- amorphous InGaZnO4, O atom (bonded to 1 In, 1 Ga and 1 Zn; 2.27 Å from the defect) at interstitial H (charge +1; as a hydroxyl; nearest metals Zn at 2.2 Å, Ga at 2.3 Å, In at 2.4 Å, In at 2.6 Å and Zn at 2.7 Å): r2SCAN meta-GGA (remark: such values missed their lab check; a learned potential made the glass) ¹⁷O NMR quadrupolar coupling parameter C_Q 4.42 MHz, asymmetry parameter η of the electric field gradient tensor 0.44